Simulation summary

r2SCANh gives SrW$_2$O$_6$ (space group No. 62) a magnetization M of 0.11 Bohr magnetons per atom. r2SCAN+U predicts that Cr$_3$(P$_2$O$_7$)$_2$ (space group No. 2) (remark: the magnetic order is undecided) has a magnetization M of 0.10 Bohr magnetons per atom. DFT (r2SCAN) predicts that Fe6Ga2B (space group P-62m) has a magnetization M of 1.67 Bohr magnetons per atom. r2SCAN+U predicts that Ca$_2$CuSb$_2$O$_8$ (space group No. 12) (remark: the magnetic order is undecided) has a magnetization M of 0.08 Bohr magnetons per atom. DFT (PBEsol) gives Y$_6$GaSi$_2$ (space group No. 189) a magnetization M of 0.00 Bohr magnetons per atom. DFT (r2SCAN) gives Ti$_4$CO (space group No. 74) (remark: the magnetic order is undecided) a magnetization M of 0.13 Bohr magnetons per atom. DFT (r2SCAN) predicts that V$_3$O$_7$ (space group No. 139) (remark: the magnetic order is undecided) has a magnetization M of 0.10 Bohr magnetons per atom. r2SCANh predicts that SrO (space group P63/mmc) has a magnetization M of 0.00 Bohr magnetons per atom. DFT (r2SCAN) gives ErCoC (space group No. 131) (remark: 4f moments left out) a magnetization M of 0.00 Bohr magnetons per atom. DFT (r2SCAN) gives Tl$_2$BaO$_2$ (space group No. 166) a magnetization M of 0.00 Bohr magnetons per atom. DFT (r2SCAN) predicts that Nb$_2$Mn$_3$Si (space group No. 194) (remark: the magnetic order is undecided) has a magnetization M of 0.00 Bohr magnetons per atom. DFT (r2SCAN) predicts that HfTi$_2$C (space group No. 12) has a magnetization M of 0.00 Bohr magnetons per atom. r2SCAN+rVV10 gives CuMgGaTe$_3$ (space group No. 20) a magnetization M of 0.00 Bohr magnetons per atom. r2SCAN+rVV10 predicts that Hf$_3$GeO$_8$ (space group No. 215) has a magnetization M of 0.00 Bohr magnetons per atom. r2SCAN+rVV10 predicts that Mg$_2$TiN$_2$ (space group No. 164) has a magnetization M of 0.00 Bohr magnetons per atom. DFT (r2SCAN) gives cubic La$_2$O$_3$ (space group No. 206) a magnetization M of 0.00 Bohr magnetons per atom. rev-vdW-DF2 predicts that Sn2Te3 (space group R-3m) has a magnetization M of 0.00 Bohr magnetons per atom. DFT (r2SCAN) predicts that Mg$_2$CoIr$_5$B$_2$ (space group No. 127) has a magnetization M of 0.00 Bohr magnetons per atom. DFT (r2SCAN) predicts that SiSe (space group Cmc21) has a magnetization M of 0.00 Bohr magnetons per atom. DFT (r2SCAN) predicts that BaCdIn (space group No. 12) has a magnetization M of 0.00 Bohr magnetons per atom. DFT (r2SCAN) gives Ba$_4$PtZn$_3$ (space group No. 25) a magnetization M of 0.00 Bohr magnetons per atom. DFT (r2SCAN) predicts that PtSbTe (space group No. 198) has a magnetization M of 0.00 Bohr magnetons per atom. r2SCAN+rVV10 predicts that Sb$_5$S$_8$ (space group No. 216) has a magnetization M of 0.00 Bohr magnetons per atom. DFT (r2SCAN) predicts that KBiCu$_2$S$_3$ (space group No. 2) has a magnetization M of 0.00 Bohr magnetons per atom.